Simulation summary

PBEsol predicts that IrTi2Ge5 in C222 has a formation enthalpy of -0.37 eV per atom.
HSE06 predicts that Ru5WSi4 in P4/mmm has a formation enthalpy of -0.70 eV per atom.
SevenNet-0 (machine-learned potential) gives HfCuLiBr6 in R3 a formation enthalpy of -1.32 eV per atom.
LDA gives A15 IrMo3 a volume of 14.8 Å³ per atom.